Simulation summary

Formula & Symmetry & Functional & Remark & Formation enthalpy [eV atom⁻¹] & observed \\
\hline
Ba2As2O7 & Imma & HSE & - & -1.77 & - \\
GaAlInBP4 & Pm & GGA-PBEsol & - & -0.18 & - \\
YScV2O8 & I-4 & GGA-PBEsol & - & -3.02 & - \\
Ta4C & I41/amd & HSE & - & -0.14 & - \\
FrPtH2 & Cmcm & OFR2 & - & -0.30 & - \\
Sn2Si2Ge & Cm & SevenNet-0 (machine-learned potential) & - & 0.10 & - \\
Sr2Si3Ge & Pmm2 & HSE & - & -0.31 & - \\
Sr2YScPt4Zn2 & C222 & DFT-LDA & - & -0.87 & - \\
matlockite-type SrFI & - & DFT-LDA & - & -3.19 & - \\
AlB3AsSb3 & Pmm2 & GGA-PBEsol & - & 0.27 & - \\
C3Ge3Si2 & Pmm2 & r²SCAN & - & 0.36 & - \\
HfZr5N6 & P4/mmm & PET-OMat-S (machine-learned potential) & - & -1.82 & - \\
GeSSe & I212121 & r²SCAN & - & -0.36 & - \\
YTlGeCl6 & P312 & HSE & - & -1.62 & - \\
V5Al & Cmmm & WC & doubtful: it includes the strain energy of another functional's geometry & -0.09 & - \\
Mg5CdO6 & P-6m2 & HSE & - & -2.44 & - \\
CaSiP2O8 & C2/m & MACE-MPA-0 (machine-learned potential) & - & -2.73 & - \\
wurtzite aluminum monophosphide & P63mc & r²SCAN & - & -0.74 & AlP (F-43m): formation enthalpy = -166.5 kJ/mol (single crystal, 298 K) \\
Au2Bi2O2SSe & P4mm & BEEF-vdW & - & -0.54 & - \\
HfZrPt2S8 & C2/m & r²SCAN+D3(BJ) & - & -1.20 & - \\
Cs2Pt3Se4 & Fmmm & HSE & - & -0.90 & - \\
Li2HgGeS2Se2 & C2 & DFT-LDA & - & -0.74 & - \\
V2MoRu & Fm-3m & r²SCAN+SOC & - & -0.31 & - \\
Cu2HgPbSe2Te2 & Fmm2 & r²SCAN & - & -0.20 & - \\